At the DFT (r2SCAN) level, CuCd2(AsO4)2 (space group P-1) shows a heat of formation of -1.33 eV/atom.